[B2GP-PLYP-D3(BJ)//ωB97X-D3(BJ)] reaction PbOF(g) + e⁻ → PbF(g) + O⁻(g) (remark: not checked against measurements): Eth (thermochemical, 0 K) = 1.26 eV
[B2GP-PLYP-D3(BJ)//ωB97X-D3(BJ)] gas-phase dissociative electron attachment e⁻ + PMe2(NEt2) → PMe2⁻ + NEt2 (remark: not checked against measurements): Eth (thermochemical, 0 K) = 2.38 eV
[CCSD(T)//ωB97X-D3(BJ)] gas-phase ion-pair formation e⁻ + AlH2(NEt2) → AlH(NEt2)⁺ + H⁻ + e⁻ (remark: not checked against measurements): Eth (thermochemical, 0 K) = 9.04 eV
[CCSD(T)//ωB97X-D3(BJ)] reaction IrO2Br2(g) + e⁻ → IrOBr2⁺(g) + O⁻(g) + e⁻ (remark: not checked against measurements; some of this molecule's thresholds have a large triples correction): Eth (thermochemical, 0 K) = 11.10 eV
[CCSD(T)//ωB97X-D3(BJ)] the gas-phase dissociative ionization e⁻ + SnF2Br → SnFBr + F⁺ + 2 e⁻ (remark: not checked against measurements): Eth (thermochemical, 0 K) = 20.14 eV
[PBE0-D3(BJ)//ωB97X-D3(BJ)] reaction MgBr(NH2)(g) + e⁻ → Mg(NH2)(g) + Br⁻(g) (remark: not checked against measurements): Eth (thermochemical, 0 K) = 0.87 eV
[B2GP-PLYP-D3(BJ)//ωB97X-D3(BJ)] gas-phase reaction e + WF4(NH2) → NH2⁺ + WF4 + 2e (remark: not checked against measurements): Eth (thermochemical, 0 K) = 14.74 eV
[r2SCAN-D4//ωB97X-D3(BJ)] gas-phase dissociative ionization e⁻ + PtMe2(cod) → PtMe2⁺ + cod + 2 e⁻, cod: 1,5-cyclooctadiene (remark: not checked against measurements): Eth (thermochemical, 0 K) = 10.98 eV